Calculated properties

Calculations on substitutional Si on the B site in AgBO2 (C2/m) (substituted fraction x = 1/8) with DFT (r2SCAN) yield a substitution energy of 1.10 eV.

Calculations on substitutional Sb on the As site in AsCu3Se4 (P-43m) (substituted fraction x = 1/8) with DFT (r2SCAN) yield a substitution energy of -0.34 eV.